## 2H-aluminum nitride, C dopant on a N site neighboring a S dopant on a N site, charge +1, Cs symmetry, local vibrational mode: the only one, in a phonon gap
PBEsol at r2SCAN's lattice results
remark: its lab check passed, but had no case like this
harmonic frequency: 587 1/cm

## SiO2(101) (α-cristobalite, OSiMe3: 2.4 nm⁻², OH: 2.4 nm⁻²), Si atom (in a molecule with no bond to the surface; bonded to 4 O) of intact adsorbed Si(OEt)4, coverage 0.61 per nm²
PBEsol ΔSCF on r2SCAN+rVV10 geometries results
remark: its lab check passed, but had no case like this; one of several forms of this termination
Si 2p3/2 core ionization energy (relative to the vacuum level of the surface with no adsorbate, calibrated using one experimental peak): 107.11 eV
Si 2p3/2 binding energy shift relative to the substrate peak: -0.48 eV

## α-quartz germania, Al dopant on a Ge site neighboring a Hf dopant on a Ge site, charge 0, spin 1/2, about C1 symmetry, nucleus: Ge with 4 O at 1.73 to 1.75 Å, 3.62 Å from the atom with the most spin
HSE06 results
remark: HSE06, which gave the structure, may spread the hole too far; the isotropic part lacks core polarization
⁷³Ge hyperfine principal value A1 (ordered by increasing magnitude): 7.01 MHz
⁷³Ge principal hyperfine coupling constant of intermediate magnitude: 7.28 MHz
principal component of A(⁷³Ge) with the largest absolute value: 7.41 MHz

## clean InAs (110), reaction H2O(g) → OH* + H* (dissociative adsorption; OH goes to the In atom and H to the As atom) at two bonded surface atoms (bare In and bare As), 1.57 nm² cell
r2SCAN+rVV10 results
O-In bond length of the newly formed bond in the product: 2.01 Å
H-As bond length of the newly formed bond in the product: 1.52 Å

## clean β-Ga2O3(010) surface, surface Ga atom (bonded to 3 O, and to O of the adsorbate; 0.1 Å below the adsorbate-free surface's top heavy atom) beside intact adsorbed EtOH, coverage 0.73 per nm²
HSE06 ΔSCF on r2SCAN+rVV10 geometries results
remark: its lab check passed, but had no case like this; the surface is metastable, as it has a lower form
Ga 2p3/2 binding energy shift relative to the substrate peak: -0.18 eV

## the gas-phase dissociative ionization e⁻ + Ti(OMe)4(OMe2) → Ti(OMe)3(OMe2) + OCH3⁺ (rearranged) + 2 e⁻
r2SCAN-D4//ωB97X-D3(BJ) results
remark: not checked against measurements
thermochemical reaction threshold ΔE(0 K): 11.55 eV

## corundum (aluminum oxide), C dopant on an O site neighboring a Hf dopant on an Al site, charge 0, spin 1/2, about C1 symmetry, nucleus: Hf with 5 O at 1.99 to 2.15 Å and 1 C at 2.05 Å, part of the defect, 2.05 Å from the atom with the most spin
PBEsol on HSE06 geometries results
remark: the isotropic part lacks core polarization
¹⁷⁷Hf isotropic hyperfine parameter a_iso: 207 MHz
dipolar ¹⁷⁷Hf hyperfine coupling constant T (A∥ = a_iso + 2T): 21.3 MHz

## the transition state for diffusion of F into the Ni/Si-terminated NiSi(111) surface, axes b < a < c, the most weakly bound atom of an adsorbed layer of 10.4 F atoms/nm² (8 per cell), with the others left on the surface, between its most stable site up to 2.15 Å deep and that 2.15 to 4.3 Å deep
rev-vdW-DF2 results
remark: the saddle leads to a state with a displaced host atom
lower frequency of the two F modes orthogonal to the reaction coordinate in a rigid host: 189 1/cm
upper transverse-mode frequency of fluorine in the rigid-lattice approximation: 402 1/cm

## amorphous Ga-Zn oxide (Ga:Zn = 2:1), O atom (bonded to 3 Ga at 1.81 to 1.97 Å), defect-free, quenched sample 8
HSE06 on r2SCAN geometries results
remark: such values missed their lab check; a learned potential made the glass
¹⁷O NMR quadrupolar coupling parameter C_Q: 4.94 MHz

## anatase TiO2 with 1 Be for Ti and 2 Sb for Ti in 16 formula units, lowest arrangement found, stress-free, space group P1, the ideal anatase cell's axes a ≤ b
LDA results
remark: not checked against measurements; includes local shifts around the defects
average polar shift of Ti in the a direction: 0.003 Å
site-averaged Ti polar displacement δb: 0.014 Å
mean Ti polar displacement along the c axis: 0.018 Å

## low-density amorphous structure of InGaZnO4 at 5.53 grams per cubic centimetre, In atom (bonded to 5 O; 3.46 Å from the defect) at interstitial H (charge +1; as a hydroxyl; nearest metals In at 2.5 Å, In at 2.6 Å, Ga at 2.9 Å, In at 3.2 Å and In at 3.5 Å)
r2SCAN results
remark: such values missed their lab check, which had only other elements; a learned potential made the glass
quadrupole coupling constant C_Q of ¹¹⁵In: -140 MHz
quadrupolar asymmetry: 0.61

## CoSi2 (cobalt disilicide) in Fm-3m, #225, brittle cleavage on a (111) plane containing an interstitial carbon layer, fluorite-type structure, 2.05 C per nm² or 1 per 4 primitive cells of the plane, neutral cell, cut between atomic planes 1.53 Å apart, with Si outermost on both sides
r2SCAN results
remark: not checked against measurements
segregation energy per C atom from the bulk to the relaxed fracture surface (negative for an embrittler): -1.08 eV
relative change in relaxed W_sep vs. the pure crystal: -10.6 %
relaxed work of separation W_sep (both surfaces combined): 3.00 J/m²

## the transition state for diffusion of O into the stepped Ru(10-15) surface, the most weakly bound atom of an adsorbed layer of 14.8 O atoms/nm² (15 per cell), with the others left on the surface, between its most stable site up to 2.15 Å deep and that 2.15 to 4.3 Å deep
rev-vdW-DF2 results
largest atomic displacement in the host lattice caused by all the cell's oxygen atoms together: 0.53 Å
E_strain of the host lattice (whole cell, due to all O atoms): 3.97 eV

## near-interface indium dangling bond (backed by two arsenic atoms and one oxygen atom) in a stack of HfO2 on indium-terminated InAs(001), 0.3 Å into the InAs from interface 1, the upper cation-terminated (001) face of InAs against HfO2, total charge 0, reaction: In• + HCl → In-Cl + H
r2SCAN+rVV10 results
remark: one path at one site in one model; the released atom ends up bonded, not free; the start is hardly a minimum; not checked against measurements
IS energy referenced to the separated reactants, neutral dangling bond and gas-phase HCl: 0.40 eV

## amorphous In-Ga-Zn-O (In:Ga:Zn = 3:2:1), In atom (bonded to 6 O; 3.44 Å from the defect) at an O vacancy holding two H (charge 0; as two H on metals; the missing O was bonded to 2 In and 2 Ga; nearest metals Ga at 1.6 Å, Ga at 1.9 Å, In at 2.9 Å, In at 3.4 Å and In at 3.5 Å)
r2SCAN results
remark: such values missed their lab check, which had only other elements; a learned potential made the glass; includes a lasting rearrangement of the glass
quadrupole coupling constant C_Q of ¹¹⁵In: -116 MHz
quadrupolar asymmetry: 0.35

## amorphous Ga-Zn oxide (Ga:Zn = 1:1), Ga atom (bonded to 4 O; 3.05 Å from the defect) at an O vacancy holding two H (charge +2; as one H on metal and a hydroxyl; the missing O was bonded to 1 Ga and 2 Zn; nearest metals Ga at 1.7 Å, Zn at 2.1 Å, Zn at 2.1 Å, Zn at 2.9 Å and Zn at 3.8 Å)
HSE06 on r2SCAN geometries results
remark: such values missed their lab check; a learned potential made the glass
quadrupole interaction constant C_Q of the ⁷¹Ga nucleus: 11.7 MHz

## SiO2/Si(001) interface, Si dangling bond (backed by three Si, a centre of the Pb family) near the interface, 0.9 Å into the Si from interface 1, total charge 0, reaction: Si-H + H2O → Si-OH + H2
RPBE + transition-state theory with a kT/h prefactor results
remark: one path at one site in one model; not checked against measurements
log10 kr (s⁻¹, ZPE-corrected, T = 125 °C): -11.5
log10 kr (s⁻¹, ZPE-corrected, T = 400 °C): -1.3

## amorphous SiO2 capped with amorphous HfO2, Hf atom (bonded to 5 O at 1.95 to 2.20 Å and 1 H at 2.02 Å; bonded to the added H; 0.8 Å into the amorphous HfO2 from the interface) at an O vacancy with added H (charge +1; 1.2 Å into the amorphous HfO2 from the interface) in a stack
HSE06 ΔSCF results
remark: atoms' shifts narrowly missed their lab check; one small model of the interface; the frozen core made Hf's shifts 21% too large in test molecules
ΔEB(Hf 4f) referenced to the average line position inside the a-HfO2 layer without the defect: 0.32 eV

## Ni(CH2CHCH2)2 adsorbed on Al-terminated NiAl(100)
rev-vdW-DF2 results
remark: this method missed its lab check on binding energies
G_ads (harmonic), 10 Pa, 200 °C: -2.30 eV
G_ads (harmonic), 10 Pa, 300 °C: -2.00 eV
G_ads (harmonic), 10 Pa, 400 °C: -1.71 eV

## Ta2N in P-31m, Br migration by the interstitial mechanism, in the fastest direction, within the (001) plane
PBEsol + harmonic transition-state theory on rescaled r2SCAN geometries and vibrations results
remark: not checked against measurements; the lowest interstitial has a host atom off its site, which may take a high barrier to reach; in the undisturbed crystal it would dissolve less, bind to vacancies more strongly and perhaps move faster; the small cell strains the interstitial, raising its energy; the small cell strains the saddle, raising its energy; most of the impurity would be trapped at vacancies, so a measured diffusivity would be lower; reaching this path from the most stable site may cost more
log₁₀ D (D in m²/s) at 100 °C: -14.7
log₁₀ D (D in m²/s) at 400 °C: -11.5
log₁₀ D (D in m²/s) at 800 °C: -10.1
effective activation energy of diffusivity, −kB d(ln D)/d(1/T), at 400 °C: 0.53 eV
log10 of the diffusion pre-exponential factor D0 (m²/s) at 400 °C: -7.6

## polar orthorhombic hafnia in Pca21, #29, C dopant on an O site neighboring a Si dopant on a Hf site, charge +1, spin 1/2, on the O site with 4 Hf at a mean 2.18 Å, about C1 symmetry, nucleus: C with 1 O at 1.43 Å, 1 Si at 1.85 Å and 2 Hf at 2.35 to 2.82 Å, part of the defect and with the most spin
DD-PBE0 on HSE06 geometries results
remark: the electron may be partly the host's own
isotropic ¹³C hyperfine coupling constant: 88.1 MHz
¹³C anisotropic hyperfine parameter b (A∥ = a + 2b): 68.6 MHz
N↑ − N↓ in the atom's Voronoi cell: 0.719 electrons

## elementary step CHCHC(ad) → CHC(ad) + CH(ad) on HfSi(210) terminated by Si atoms (axis order b < c < a)
r2SCAN+rVV10//rev-vdW-DF2 results
remark: not checked against measurements
reaction energy for separately adsorbed reactants and products: 0.64 eV

## TaN (tantalum nitride) in P-6m2, #187, free-standing (0001) nanofilm (thickness 0.72 nm), 5 atomic layers, both faces Ta-terminated, with 6.7 F atoms/nm² adsorbed in an ordered layer on the top face
PBEsol on rescaled r2SCAN geometries results
remark: functionals differ widely on its moments
density of states at the Fermi energy per conductor atom: 0.315 states/(eV atom)

## the gas-phase protolysis WOF4 + HN(CH3)2 → WO(N(CH3)2)F3 + HF
ωB97M-V//ωB97X-D3(BJ) results
remark: this method missed its lab check on transition metals' reaction enthalpies
H(products) − H(reactants) at 298 K: 28.3 kJ mol⁻¹
reaction free energy ΔG at 100 °C and 1 bar: 33.1 kJ mol⁻¹
reaction free energy ΔG at 200 °C and 1 bar: 34.9 kJ mol⁻¹
reaction free energy ΔG at 300 °C and 1 bar: 36.7 kJ mol⁻¹
reaction free energy ΔG at 400 °C and 1 bar: 38.4 kJ mol⁻¹

## P-substituted Si3Ge (P-4m2 host, 0.521% P occupancy of the Si sites, 1.9×10²⁰ dopants per cm³), ordered alloy, periodic array of neutral dopants, site beside 4 Si, at the undoped r2SCAN lattice, site symmetry -42m, no spin-orbit coupling
TASK on r2SCAN geometries results
remark: the same calculation in HSE06 missed its lab check; another form is close in energy, and other methods may prefer it
theoretical bandgap shift upon doping, measured between the host-like band edges: -0.013 eV

## clean m-ZrO2(-111), C atom (in C9H21O3Ti; bonded to 3 H and C; one of 6 alike) of reacted Ti(OiPr)4 (split into C9H21O3Ti (on O and Zr) and C3H7O (on Zr)), coverage 0.56 per nm²
r2SCAN on r2SCAN+rVV10 geometries results
remark: other products may be lower
ground-state QTAIM charge of C: 0.04 e
Bader charge of C with the core hole (hole charge included): -1.10 e
Bader electrons gained by the adsorbate upon core-hole creation (overestimates the charge transfer): 0.12
range (max − min) of C 1s shifts over like atoms in the initial-state approximation: 0.31 eV

## LaCl3(10-10), reaction La* + 3 Cl* + 2 NMe3(g) → La vacancy + LaCl3(NMe3)2(g) at a top La atom (originally bonded to 8 Cl), 1.96 nm² cell
RPBE//r2SCAN+rVV10 results
remark: not checked against measurements
overall ΔE per removed atom: 0.59 eV

## 4H-silicon carbide in P63mc, #186, Mo interstitial, 4H polytype, charge +2, spin 1, about Cs symmetry, nucleus: Si with 4 C at 1.77 to 2.07 Å and 1 Mo at 2.20 Å, 2.2 Å from the atom with the most spin
PBEsol on HSE06 geometries results
remark: the ground state is unsure; the isotropic part lacks core polarization
isotropic HFCC of ²⁹Si: 7.89 MHz
anisotropic HF interaction constant b for ²⁹Si (defined by A∥ = a + 2b): -0.77 MHz

## MoF5(ads) → MoF4(ads) + F(ads) on Mo3Si(110) (Si termination, H precoverage 14.8 nm⁻²), 1.35 nm² cell
r2SCAN+rVV10//rev-vdW-DF2 results
remark: the same calculation in rev-vdW-DF2 missed its lab check on clean surfaces' barriers; the layer rearranges into a higher form than its reference, and a lower one may exist; further bonds break past the saddle
transition-state energy referenced to the vapor-phase reactant: -2.75 eV
ΔETS relative to the clean surface (gas-phase reference for both): 0.15 eV

## the reaction cyclo[C(CH2CH)CHCHCHCH]* + O* → cyclo[C(CH2C)CHCHCHCH]* + OH* on Ir(100)
rev-vdW-DF2 results
remark: this method missed its lab check; a lower minimum lies just before the saddle
energy barrier measured from the isolated adsorbed reactants: 0.46 eV

## unsupported 6-cation-layer Hf0.5Zr0.5O2 (101) slab cleaved from the tetragonal P42/nmc phase, indexed on a 3.6 × 3.6 × 5.2 Å cell, Hf and Zr in alternate planes, bare, doped with 2 Lu for Hf and 1 O vacancy per 45 Å² cell, dopants in the outermost cation layer
PBEsol on r2SCAN+rVV10 geometries results
remark: not checked against measurements; the doped film is only metastable
E_sol(Lu), bixbyite Lu2O3 consumed, monoclinic HfO2 released: -0.499 eV per Lu
change in the vacuum level difference across the slab relative to the undoped slab (surface closer to the dopants minus surface farther away): -0.33 eV

## diffusion of the pair of substitutional Ni and a vacancy on Al sites in bulk θ-CuAl2
PBEsol results
remark: not checked against measurements
migration energy: 0.83 eV